r²SCAN-L run on tetragonal Zn3S2Te (#119), -0.5% uniaxial deformation along [001] finished: V/N = 22.3 Å^3/atom
GGA-PBEsol run on InBPAs (Pmm2) finished: V/N = 18.7 Å^3/atom